Calculated properties

Calculations on orthorhombic SnTi3O8 [Cmmm, #65] with r2SCAN+U (on a learned potential's structures, which DFT didn't relax again where its forces were small, with any size correction from that potential's own relaxations) (remark: here with no correction for the supercell's size) yield a migration barrier for O by vacancies along the easiest path of 1.42 eV.
Calculations on cubic WMg3O6 [Ia-3, #206] (ion: O, by: vacancy, directions: 1) with r2SCAN (on a learned potential's structures, which DFT didn't relax again where its forces were small, with any size correction from that potential's own relaxations) yield a migration barrier for O by vacancies along the easiest path of 1.25 eV.